{"formula": "InCl5(H2O)²⁻ ion in water solution", "case": "octahedral, singlet", "xc": "ωB97M-V/SMD//B3LYP-D4 with no outer waters", "minimum In–Cl Wiberg bond order": 0.52, "maximum In–Cl bond order (Wiberg)": 0.57, "Wiberg bond index between indium and the aqua ligand": 0.18}